Cu$_3$AsS$_4$ (space group P$\bar{4}$3m) | LDA (VWN) | density of states N(E) averaged over approximately E$_F$ ± 0.2 eV 0.318 states/eV per atom
LiC$_2$HO$_2$ (space group P$\bar{1}$) | r²SCAN | distance from Li to its farthest first-shell neighbor 1.983 angstrom
SrCaAuAl (space group Amm2) | PET-OMAD-S (machine-learned potential) | V/N 28 A^3/atom
Pt$_3$Cu$_2$Ge (space group Cmmm) | r²SCAN | Debye temperature from elastic constants 277.2 K
Ti$_6$HfSiC$_4$ (space group P$\bar{6}$m2) | PET-MAD-S 1.6 (machine-learned potential) (remark: without LO-TO splitting) | ω$_{max}$(Γ) 629 cm^-1
PbFe$_2$I$_6$ (space group C2/m) | optB88-vdW | maximum spin magnetic moment on a single atom 3.428 Bohr magnetons
HfIrCu (space group Cmcm), +0.8% biaxial strain parallel to (010) | HSE | theoretical energy gap 0.0 eV
SrLaFe$_2$O$_6$ (space group Fm$\bar{3}$m) | HSE | enthalpy of formation -2.4 eV per atom
TaV2N3 (space group P4/mmm), on the lattice of TaNb2N3 | WC | density of states N(E) averaged over approximately E$_F$ ± 0.2 eV 0.994 states/eV per atom | spin polarisation near the Fermi level -4.39 % | maximum spin magnetic moment on a single atom 0.233 Bohr magnetons
ilmenite-type MnNiO$_3$ (space group R$\bar{3}$), -3% biaxial strain parallel to (0001) | r2SCAN+rVV10 | net magnetization 0.2 μB per atom [expt.: unstrained MnNiO3 (R-3): saturation moment per atom 0.152 μB (0 K)]
LaTiPt$_2$Zn (space group I$\bar{4}$m2) | SevenNet-l3i5 (machine-learned potential) | V/N 20 A^3/atom
ordered Rb₀.₂₅K₀.₅Na₀.₂₅Cl (space group P2/m) | r²SCAN | static dielectric constant κ 7
Ca2Ga3Al (space group Cm) | r²SCAN | enthalpy of formation -0.5 eV per atom
Pb$_4$HgSTe$_4$ (space group R3m) | GGA-PBEsol | enthalpy of formation -0.2 eV per atom
Ru$_2$Ni (space group P$\bar{3}$m1), (0001) biaxial strain, ε$_∥$ = +2.4%, ε$_⊥$ = 0 | GGA-PBEsol | phonon-limited basal-plane resistivity at 300 K 17.14 μΩ-cm | phonon-limited resistivity along the c axis at 300 K 27.88 μΩ-cm | electron-phonon interaction constant lambda 0.811 | conduction-electron mean free path at 300 K 2.750 nm
Ni2GaAl (space group Fm-3m) | SCAN | V/N 12 A^3/atom